Calculated properties

Q: What does RPBE//rev-vdW-DF2 give for the loss of one H atom from adsorbed NH$_2$NH to the Ru(10-15) surface, leaving NH$_2$N* and H*?
A: The activation barrier from the adsorbed reactant is 1.08 eV.

Task: estimate the HISS result for regular O site near the interface between amorphous InGaZnO$_4$ and amorphous SiO$_2$ on top of it, model 2 (2.9 Å into the amorphous SiO2 from interface 1, total charge +1, reaction: O-H → H on another O, sought towards the channel's middle) (remark: one path at one site in one model; may include a change elsewhere in the stack; not checked against measurements).
Answer: reaction energy (final less initial state) -2.36 eV

Q: What does r2SCAN give for an O atom (bonded to 3 In and 1 Ga; to 3 In and 1 Zn without the defect; 2.04 Å from the defect) at an O vacancy holding one H (charge +1; as H on metal; the missing O was bonded to 2 In and 1 Ga; nearest metals Ga at 1.6 Å, In at 2.2 Å, In at 2.6 Å, In at 3.2 Å and In at 3.6 Å) in amorphous indium gallium zinc oxide with an atomic ratio of In:Ga:Zn = 3:1:1 (remark: not checked against measurements; a learned potential made the glass; without the cell's charged background, about 0.2 eV higher per unit of positive charge; with the core hole its sign may differ)?
A: The initial-state O 1s binding-energy shift (relative to its element's mean in the defect-free film) is 0.03 eV and the initial-state O 1s binding-energy shift (relative to the same atom without the defect) is 0.45 eV.

Q: What does r2SCAN give for an O atom (bonded to 1 In and 2 Zn; 2.71 Å from the defect) at an O vacancy holding two H (charge +2; as one H on metal and a hydroxyl; the missing O was bonded to 2 In and 2 Zn; nearest metals Zn at 1.8 Å, In at 2.1 Å, In at 2.4 Å, Zn at 3.0 Å and Ga at 3.4 Å) in amorphous In-Ga-Zn oxide (In:Ga:Zn = 1:1:2) (remark: such values missed their lab check; a learned potential made the glass)?
A: The quadrupole coupling C_Q of ¹⁷O is 4.63 MHz and the field-gradient asymmetry η is 0.17.